A surface Ru atom (bonded to 6 Al and 4 Ru, and to O of the adsorbate; level with the adsorbate-free surface's top heavy atom) beside reacted NO (split into N (on Al and Ru) and O (on Al and Ru)) on bare RuAl(110) surface (surface coverage 1.00 nm⁻²) was studied in r2SCAN+rVV10 (remark: other products may be lower), where its shortest Ru–Al bond length equals 2.52 Å, its longest Ru-Al bond distance equals 2.61 Å, its smallest bond length d(Ru–Ru) equals 2.95 Å, its Ru-Ru bond length (max) equals 3.02 Å and its interatomic distance of the Ru-O bond (substrate to adsorbate) equals 2.26 Å.